AlRu [Pm-3m, cubic], randomly distributed Ru vacancies, defect-to-lattice-site ratio 6.1:100, corresponding to 12% of the ruthenium positions by PBEsol -> typical Ru–Ru NN distance 2.94 Å, typical nearest-neighbor distance from Ru to Al 2.55 Å, typical Al–Al NN distance 2.93 Å
RuSi [Pm-3m], antisite disorder, long-range order parameter 0.91, where 1 is ordered and 0 random by PBEsol -> typical Ru–Ru NN distance 2.87 Å, typical nearest-neighbor distance from Ru to Si 2.47 Å, typical Si–Si NN distance 2.82 Å